DFT results

* SnGe (F-43m), -1.6% biaxial strain in the (001) plane: MACE-MPA-0 (machine-learned potential) energy relative to the unstrained cell 2.844 meV/atom, mean in-plane stress, positive in tension -1.020 GPa
* fluorite-type PtAl2 (Fm-3m), +4.5% biaxial strain in the (110) plane: PET-OMAD-S (machine-learned potential) energy relative to the unstrained cell 26.78 meV/atom, mean in-plane stress, positive in tension 3.840 GPa
* NaCl-type SrSe, -3% isotropic strain within the (001) plane: PET-OMat-S (machine-learned potential) energy relative to the unstrained cell 19.83 meV/atom, mean in-plane stress, positive in tension -3.722 GPa
* ordered Ge0.5Si0.5C (P-4m2, #115), +2% biaxial (100) strain at constant perpendicular cell length: GFN1-xTB (tight binding) energy relative to the unstrained cell 13.00 meV/atom, mean in-plane stress, positive in tension 8.470 GPa
* NiSi2 (nickel silicide) (Fm-3m, #225), -2.25% [001] uniaxial strain: PET-OMat-S (machine-learned potential) energy relative to the unstrained cell 1.780 meV/atom, uniaxial stress, positive in tension -1.936 GPa
* rhombohedral AlF3, -1.5% isotropic strain within the (0001) plane: BLYP energy relative to the unstrained cell 1.128 meV/atom, mean in-plane stress, positive in tension -0.874 GPa
* CdTe (cadmium telluride), -1.5% isotropic strain within the (001) plane: Stillinger-Weber (force field) energy relative to the unstrained cell 2.312 meV/atom, mean in-plane stress, positive in tension -0.728 GPa
* half-Heusler ZnLiP, -2.25% [111] uniaxial strain: PET-OMAD-S (machine-learned potential) energy relative to the unstrained cell 3.493 meV/atom, uniaxial stress, positive in tension -3.300 GPa
* Ta (Im-3m, #229), +1% isotropic strain within the (001) plane: PET-MAD-S 1.6 (machine-learned potential) energy relative to the unstrained cell 1.370 meV/atom, mean in-plane stress, positive in tension 1.161 GPa
* infinite-layer CuCaO2, -1% isotropic strain within the (100) plane: PET-OMat-S (machine-learned potential) energy relative to the unstrained cell 1.569 meV/atom, mean in-plane stress, positive in tension -2.182 GPa
* NaSbF6 (Fm-3m, #225), +1.5% [111] uniaxial strain: DFT (LDA) energy relative to the unstrained cell 0.056 meV/atom, uniaxial stress, positive in tension 0.106 GPa
* 3C-SiC (F-43m), -3.6% biaxial strain in the (001) plane, other dimensions held: GFN1-xTB (tight binding) energy relative to the unstrained cell 46.34 meV/atom, mean in-plane stress, positive in tension -19.71 GPa
* B3N2As (I-4m2, #119), +1.6% biaxial (001) strain at constant perpendicular cell length: GFN1-xTB (tight binding) energy relative to the unstrained cell 8.330 meV/atom, mean in-plane stress, positive in tension 9.752 GPa
* cristobalite-type BPO4, +0.5% isotropic strain within the (001) plane: DFT (LDA) energy relative to the unstrained cell 0.132 meV/atom, mean in-plane stress, positive in tension 0.412 GPa
* rock-salt ScN (Fm-3m, #225), +1% [001] uniaxial strain: PET-OMAD-S (machine-learned potential) energy relative to the unstrained cell 1.252 meV/atom, uniaxial stress, positive in tension 3.535 GPa
* rock-salt NaF, uniaxial [111] strain of +2%, laterally clamped: DFT-PBE energy relative to the unstrained cell 1.301 meV/atom, uniaxial stress, positive in tension 1.588 GPa
* zinc-blende AlP, +1.5% isotropic strain within the (001) plane: GFN1-xTB (tight binding) energy relative to the unstrained cell 2.906 meV/atom, mean in-plane stress, positive in tension 1.399 GPa
* zinc-blende BP (F-43m), +1% uniaxial strain along [111]: PBE+D3(BJ) energy relative to the unstrained cell 1.446 meV/atom, uniaxial stress, positive in tension 4.148 GPa
* Sr2NH (R-3m, #166), +2.4% [11-20] uniaxial strain: PBE+D4 energy relative to the unstrained cell 3.160 meV/atom, uniaxial stress, positive in tension 2.212 GPa
* intermetallic Pt2Al3 (P-3m1, #164), +3% biaxial (0001) strain at constant perpendicular cell length: MEAM (force field) energy relative to the unstrained cell 32.73 meV/atom, mean in-plane stress, positive in tension 9.913 GPa
* ordered Ga0.5Al0.5P (P3m1, #156), +2% [0001] uniaxial strain: PET-OMat-S (machine-learned potential) energy relative to the unstrained cell 4.030 meV/atom, uniaxial stress, positive in tension 3.099 GPa
* CdAs2 (cadmium arsenide) (I4_122, #98), -1.6% isotropic strain within the (001) plane: DFT-PBEsol energy relative to the unstrained cell 2.663 meV/atom, mean in-plane stress, positive in tension -0.976 GPa
* ceria (CeO2) (Fm-3m), +2% biaxial strain in the (001) plane: DFT-r2SCAN energy relative to the unstrained cell 12.17 meV/atom, mean in-plane stress, positive in tension 7.684 GPa
* antiperovskite Ca3NSb, +1.6% [001] uniaxial strain: DFT (LDA) energy relative to the unstrained cell 2.192 meV/atom, uniaxial stress, positive in tension 2.102 GPa
* CdZnS2 (P-4m2), +2.4% biaxial strain in the (001) plane, other dimensions held: Stillinger-Weber (force field) energy relative to the unstrained cell 13.29 meV/atom, mean in-plane stress, positive in tension 3.802 GPa
* α-B (R-3m), -3% biaxial strain in the (0001) plane: PET-OMat-S (machine-learned potential) energy relative to the unstrained cell 23.19 meV/atom, mean in-plane stress, positive in tension -18.14 GPa
* cubic Li2S, shear strain of +1.5% between the [110] and [001] directions: revPBE energy relative to the unstrained cell 0.316 meV/atom, shear stress 0.424 GPa
* KLiSe (P4/nmm), +1.5% biaxial strain in the (110) plane, other dimensions held: DFT-PBEsol energy relative to the unstrained cell 1.511 meV/atom, mean in-plane stress, positive in tension 0.895 GPa
* CuAu-ordered In0.5Ga0.5P (P-4m2, #115), +3% isotropic strain within the (001) plane: GFN1-xTB (tight binding) energy relative to the unstrained cell 12.06 meV/atom, mean in-plane stress, positive in tension 2.594 GPa
* GaP (gallium phosphide), +1% isotropic strain within the (001) plane: PET-OMAD-S+D3(BJ) (machine-learned potential) energy relative to the unstrained cell 1.387 meV/atom, mean in-plane stress, positive in tension 1.159 GPa
* ZnSe (zinc selenide), -1% isotropic strain within the (111) plane: DFT-PBEsol energy relative to the unstrained cell 2.227 meV/atom, mean in-plane stress, positive in tension -1.364 GPa
* wurtzite CdS (P63mc), +1.5% biaxial strain in the (0001) plane: MS2 energy relative to the unstrained cell 3.022 meV/atom, mean in-plane stress, positive in tension 1.289 GPa